DFT results

TiSn2O6 [P-31c] / rigid-ion Morse (force field) (remark: doubtful: a label or description may not fit the structure that was computed) / energy relative to the P-31m order with 67% unlike pairs: -69.53 meV/atom